amorphous-phase Al2O3, reaction Al-O + H2O → Al-OH + H-O of one molecule with one Al-O bond, for one 1.72 Å Al–O bond chosen for its low-energy transition state, attacked Al coordinated by 4 O, leaving O by 3 Al, Al–O–Al angles 127° and 148° to that bond by transition-state theory on r²SCAN+rVV10 (remark: not checked against measurements; a learned potential made the glass; other bonds change too; the search is unsure in glasses with a metal; includes the molecule's move from another atom, where it may react more easily; the attacked bond doesn't fully break; a higher saddle may lie on the way; no tunnelling or back reaction) → log10 of the rate constant in s⁻¹ (once the molecule is beside the bond, 400 °C) 9.6, log10 of the rate constant in s⁻¹ (once the molecule is beside the bond, 900 °C) 11.0
amorphous InGaZnO_x (In/Ga/Zn molar ratio 2/3/1), In atom (bonded to 6 O; 3.54 Å from the defect) at an O vacancy (charge +2; the missing O was bonded to 1 In and 2 Ga; nearest metals Ga at 2.2 Å, In at 2.3 Å, Ga at 2.4 Å, Ga at 3.4 Å and Zn at 3.5 Å) by r²SCAN (remark: not checked against measurements; a learned potential made the glass; without the cell's charged background, about 0.2 eV higher per unit of positive charge; with the core hole its sign may differ) → initial-state In 1s binding-energy shift (relative to its element's mean in the defect-free film) -0.02 eV, initial-state In 1s binding-energy shift (relative to the same atom without the defect) 0.04 eV
low-density amorphous InGaZnO4 (5.53 g/cm³), Ga atom (bonded to 4 O; 3.89 Å from the defect) at an O vacancy holding one H (charge -1; as H on metal; the missing O was bonded to 1 In and 2 Ga; nearest metals Ga at 1.6 Å, In at 2.3 Å, Ga at 2.6 Å, Zn at 3.5 Å and Ga at 3.5 Å) by r²SCAN (remark: such values missed their lab check; a learned potential made the glass; metals trap two of the electrons, and in HSE06 such forms are almost never as stable as charge +1; includes a lasting rearrangement of the glass) → quadrupole coupling C_Q of ⁷¹Ga -14.9 MHz, field-gradient asymmetry η 0.38
a-Si3N4 with 4.3 NH2/nm² and 4.3 NH/nm², reaction [C11H19O2]* + RuO4 → [C11H19O2]O2RuO2* at a full inhibitor layer of 2,2,6,6-tetramethyl-3,5-heptanedione (enol) (bound by Hthd + NH2* → C11H19O2* + NH3; 1.7 per nm²), supercell area 1.16 nm², p_gas = 10 Pa by transition-state theory on optB88-vdW//r²SCAN+rVV10 (remark: not checked against measurements; its edge-sharing tetrahedra may be unusually reactive; one patch of a glass that a learned potential made; the slab has a lower form; with estimated vibrations) → log10 of the reverse rate constant in s⁻¹ (250 °C) 3.6
a-InGaO (In:Ga = 3:1), O atom (neighbours Ga at 1.84 Å (which has 4 O), Ga at 1.87 Å (5 O), In at 2.22 Å (6 O)), defect-free quenched configuration #4, spectral broadening 1 eV, measured ZnO peak used as the energy calibration standard by LAK with a full core hole on r²SCAN geometries (remark: not checked against measurements; a learned potential made the glass) → peak cross-section of the O K-edge absorption (1st of 3 peaks) 0.97 Mb, peak cross-section of the O K-edge absorption (2nd of 3 peaks) 0.90 Mb, peak cross-section of the O K-edge absorption (3rd of 3 peaks) 0.78 Mb
dissociative electron capture by gaseous ZnBr2 to give ZnBr + Br⁻ by PBE0-D3(BJ)//ωB97X-D3(BJ) (remark: not checked against measurements) → thermochemical threshold energy at 0 K 0.52 eV
bare (100) face of TiN, reaction HfCl4 → HfCl3* + Cl* at a full inhibitor layer of butanal (bound by butanal → C4H7O* + ½ H2; 5.6 per nm²), less one molecule per cell,, 1.78 nm² periodic slab model by optB88-vdW//r²SCAN+rVV10 (remark: not checked against measurements; from a constrained structure, not a true saddle; other bonds change too) → transition-state energy (relative to the separated reactants) -0.50 eV, shift of the transition-state energy by the inhibitor (inhibited less uninhibited surface, each at its best site) 1.34 eV
La/Ta co-substituted rutile TiO2 (1 La and 1 Ta per 16 f.u., each replacing one Ti), most stable of the configurations tested, unstressed P1 structure, axes as in ideal rutile with a ≤ b by r²SCAN+rVV10 (remark: this method missed its lab check; the rutile cell is partly reconstructed; the rutile cell can't hold a distortion that may lower it; the cell is polar, so this may be a frozen ferroelectric's response; undoped rutile TiO2 comes out much too soft) → soft-mode frequency along a 96 cm-1, soft-mode frequency along b 96 cm-1, soft-mode frequency along c 66 cm-1, soft-mode share of the ionic permittivity along a 0.12, soft-mode share of the ionic permittivity along b 0.21, soft-mode share of the ionic permittivity along c 0.20